Calculated properties

When ordered PbS₀.₂Te₀.₈ (space group R3̄m, rhombohedral) is calculated with DFT (PBEsol), the hole mass (harmonic mean over directions) is 0.109 m_e, the shear modulus (Hill average) is 27.59 GPa, the Young's modulus (Hill average) is 69.32 GPa, the elastic constant C11 is 82.75 GPa and the elastic constant C12 is 23.23 GPa.

When LaNi₄Si₂ (space group I4/mcm, tetragonal) is calculated with hybrid DFT (HSE06), the density of states within about 0.4 eV of the Fermi level is 0.418 states/eV per atom.

When an isolated sheet of HfTaS₂Se₂ (space group Cm, monoclinic) (thickness of 2 layers) is calculated with HSEsol, the density of states within about 0.2 eV of the Fermi level is 0.309 states/eV per atom.

When antimony at a substitutional site in alpha-Bi (1 out of 32) is calculated with DFT-LDA (remark: doubtful), the density of states within about 0.4 eV of the Fermi level is 0.190 states/eV per atom.